DFT results

aqueous cleavage of the Ge-O bond of Ge(GeH3)3-OH (a cluster model of germanium) by OH⁻, 3 additional explicit water molecules, 1 M etchant, associative mechanism
functional: ωB97M-V/SMD//B3LYP-D4
remark: this method missed its lab check; rough, as its top isn't a saddle
gas-phase electronic component of the free-energy barrier at 25 °C: -56.2 kJ/mol
ΔΔG‡_solv (continuum model, 25 °C): 27.3 kJ/mol
ΔZPVE term in ΔG‡ (25 °C): 8.8 kJ/mol
thermal enthalpy contribution to ΔG‡ at 25 °C: -1.6 kJ/mol
contribution of the entropy of activation to ΔG‡ at 25 °C (−TΔS‡): 58.2 kJ/mol

HF-mediated Si–N bond cleavage in the Si(OH)3-NH2 cluster model of SiN_x in water, 2 additional explicit water molecules, 1 M etchant, associative mechanism
functional: ωB97M-V/SMD//B3LYP-D4
remark: this method missed its lab check; ωB97M-V's Si-N barriers are far below those from measured etch rates
gas-phase electronic component of the free-energy barrier at 25 °C: 95.1 kJ/mol
ΔΔG‡_solv (continuum model, 25 °C): -67.3 kJ/mol
ΔZPVE term in ΔG‡ (25 °C): -6.0 kJ/mol
thermal enthalpy contribution to ΔG‡ at 25 °C: 0.3 kJ/mol
contribution of the entropy of activation to ΔG‡ at 25 °C (−TΔS‡): -0.2 kJ/mol

wet-etch step in which HCl in water breaks the In-N bond of the InN cluster model In(OH)2(H2O)-NH2, with 3 extra waters treated explicitly, 1 mol L⁻¹ preassembled etchant, metal first coordinates the incoming group
functional: ωB97M-V/SMD//B3LYP-D4
remark: this method missed its lab check; the metal has fewer neighbors than in many solids, so may react far more easily than its film; the metal may hold too few waters; ωB97M-V's barriers on metals are below measured ones
gas-phase electronic component of the free-energy barrier at 25 °C: 40.5 kJ/mol
ΔΔG‡_solv (continuum model, 25 °C): 8.4 kJ/mol
ΔZPVE term in ΔG‡ (25 °C): -1.7 kJ/mol
thermal enthalpy contribution to ΔG‡ at 25 °C: -1.1 kJ/mol
contribution of the entropy of activation to ΔG‡ at 25 °C (−TΔS‡): 3.9 kJ/mol

the aqueous cleavage of the Sn-O bond of Sn(CH3)(OH)2-OSn(OH)2CH3 (a cluster model of a tin-oxo resist) by H3PO4, 3 further explicit waters, etchant at 1 mol/L, a path on which the metal first binds the new group
functional: ωB97M-V/SMD//B3LYP-D4
remark: this method missed its lab check; a deeper minimum may come first, from which it would be higher; rough, as its top isn't a saddle; the metal has fewer neighbors than in many solids, so may react far more easily than its film; the metal may hold too few waters; ωB97M-V's barriers on metals are below measured ones; forms with a further bridge, which can be much lower, were left out
gas-phase electronic component of the free-energy barrier at 25 °C: -95.9 kJ/mol
ΔΔG‡_solv (continuum model, 25 °C): 137.1 kJ/mol
thermal enthalpy contribution to ΔG‡ at 25 °C: 2.2 kJ/mol
contribution of the entropy of activation to ΔG‡ at 25 °C (−TΔS‡): -7.0 kJ/mol

the aqueous cleavage of the Si-O bond of Si(OH)3-OGe(OH)3 (a cluster model of SiGe's oxide) by water (helped by NH3), 3 further explicit waters, etchant at 1 mol/L, associative path
functional: ωB97M-V/SMD//B3LYP-D4
remark: this method missed its lab check
gas-phase electronic component of the free-energy barrier at 25 °C: 66.9 kJ/mol
ΔΔG‡_solv (continuum model, 25 °C): -23.0 kJ/mol
ΔZPVE term in ΔG‡ (25 °C): 4.2 kJ/mol
thermal enthalpy contribution to ΔG‡ at 25 °C: -3.9 kJ/mol
contribution of the entropy of activation to ΔG‡ at 25 °C (−TΔS‡): 10.3 kJ/mol

wet-etch step in which HCl in water breaks the Ga-O bond of the Ga2O3 cluster model GaF2(H2O)-OGa(OH)2(H2O), with 3 extra waters treated explicitly, 1 mol L⁻¹ preassembled etchant, metal first coordinates the incoming group
functional: ωB97M-V/SMD//B3LYP-D4
remark: this method missed its lab check; the metal has fewer neighbors than in many solids, so may react far more easily than its film; the metal may hold too few waters; ωB97M-V's barriers on metals are below measured ones; forms with a further bridge, which can be much lower, were left out
gas-phase electronic component of the free-energy barrier at 25 °C: 60.5 kJ/mol
ΔΔG‡_solv (continuum model, 25 °C): -22.5 kJ/mol
ΔZPVE term in ΔG‡ (25 °C): -2.9 kJ/mol
thermal enthalpy contribution to ΔG‡ at 25 °C: -2.1 kJ/mol
contribution of the entropy of activation to ΔG‡ at 25 °C (−TΔS‡): 3.1 kJ/mol

aqueous oxidation of the Ge-H bond of GeH2(GeH3)-H (a cluster model of germanium) by H2O2 with F⁻, one-step oxidation mechanism, with 3 additional explicit waters, etchant as a preformed complex at 1 M
functional: ωB97M-V/SMD//B3LYP-D4
remark: this method missed its lab check; B3LYP-D4 and ωB97M-V disagree, so the saddle may be misplaced; probably too high, as this functional overestimates saddles with a long O-O bond; ωB97M-V's barriers for Ge and SiGe are far above those from measured etch rates
gas-phase electronic component of the free-energy barrier at 25 °C: 137.1 kJ/mol
ΔΔG‡_solv (continuum model, 25 °C): -5.1 kJ/mol
ΔZPVE term in ΔG‡ (25 °C): -8.8 kJ/mol
thermal enthalpy contribution to ΔG‡ at 25 °C: 3.4 kJ/mol
contribution of the entropy of activation to ΔG‡ at 25 °C (−TΔS‡): 40.9 kJ/mol

aqueous oxalic acid attack breaking the In-O bond of In(OH)2(H2O)-OIn(OH)2(H2O) (In2O3 cluster model), pathway with the entering group first bound to the metal, at 1 M etchant with 3 more explicit waters
functional: ωB97M-V/SMD//B3LYP-D4
remark: this method missed its lab check; the metal has fewer neighbors than in many solids, so may react far more easily than its film; the metal may hold too few waters; ωB97M-V's barriers on metals are below measured ones; forms with a further bridge, which can be much lower, were left out
gas-phase electronic component of the free-energy barrier at 25 °C: -13.6 kJ/mol
ΔΔG‡_solv (continuum model, 25 °C): 50.4 kJ/mol
ΔZPVE term in ΔG‡ (25 °C): 9.1 kJ/mol
thermal enthalpy contribution to ΔG‡ at 25 °C: -7.1 kJ/mol
contribution of the entropy of activation to ΔG‡ at 25 °C (−TΔS‡): 15.5 kJ/mol

aqueous cleavage of the Si-O bond of Si(C(CH3)3)(OH)2-OSiH3 (a cluster model of a low-k film or a silane's monolayer) by water, associative mechanism, in pure water, 3 extra water molecules treated explicitly
functional: ωB97M-V/SMD//B3LYP-D4
remark: this method missed its lab check
gas-phase electronic component of the free-energy barrier at 25 °C: 35.3 kJ/mol
ΔΔG‡_solv (continuum model, 25 °C): 15.3 kJ/mol
ΔZPVE term in ΔG‡ (25 °C): 16.7 kJ/mol
thermal enthalpy contribution to ΔG‡ at 25 °C: -7.2 kJ/mol
contribution of the entropy of activation to ΔG‡ at 25 °C (−TΔS‡): 59.2 kJ/mol

acid-assisted hydrolytic rupture of the Si–F bond in Si(SiH3)3–F (a cluster mimicking halogen-etched silicon) by the H3O⁺ ion in aqueous media, 4 additional explicit water molecules, 1 M etchant, associative mechanism
functional: ωB97M-V/SMD//B3LYP-D4
remark: this method missed its lab check; rough, as its top isn't a saddle; probably too high, as the hydronium must stay beside the bond
gas-phase electronic component of the free-energy barrier at 25 °C: 71.0 kJ/mol
ΔΔG‡_solv (continuum model, 25 °C): -51.6 kJ/mol
ΔZPVE term in ΔG‡ (25 °C): 1.6 kJ/mol
thermal enthalpy contribution to ΔG‡ at 25 °C: 4.5 kJ/mol
contribution of the entropy of activation to ΔG‡ at 25 °C (−TΔS‡): 43.9 kJ/mol

the aqueous cleavage of the Si-O bond of SiF3-OZr(OH)3 (a cluster model of a silicate of Zr) by OH⁻, 3 further explicit waters, etchant at 1 mol/L, associative path
functional: ωB97M-V/SMD//B3LYP-D4
remark: this method missed its lab check; the metal has fewer neighbors than in many solids, so may react far more easily than its film; the metal may hold too few waters; forms with a further bridge, which can be much lower, were left out
gas-phase electronic component of the free-energy barrier at 25 °C: 29.4 kJ/mol
ΔΔG‡_solv (continuum model, 25 °C): 23.9 kJ/mol
ΔZPVE term in ΔG‡ (25 °C): -14.6 kJ/mol
thermal enthalpy contribution to ΔG‡ at 25 °C: -4.9 kJ/mol
contribution of the entropy of activation to ΔG‡ at 25 °C (−TΔS‡): 10.1 kJ/mol

Si–N scission of a water-solvated silicon nitride cluster (Si(NH2)F2-N(SiH3)2) by H3PO4 in combination with the H3O⁺ cation, 3 more waters included explicitly, 1 mol dm⁻³ etchant with its components already associated, proceeds associatively
functional: ωB97M-V/SMD//B3LYP-D4
remark: this method missed its lab check; probably overstates the barrier, as another protonated group would leave first; ωB97M-V's Si-N barriers are far below those from measured etch rates
gas-phase electronic component of the free-energy barrier at 25 °C: 41.3 kJ/mol
ΔΔG‡_solv (continuum model, 25 °C): -4.7 kJ/mol
ΔZPVE term in ΔG‡ (25 °C): -2.1 kJ/mol
thermal enthalpy contribution to ΔG‡ at 25 °C: -0.1 kJ/mol
contribution of the entropy of activation to ΔG‡ at 25 °C (−TΔS‡): -2.0 kJ/mol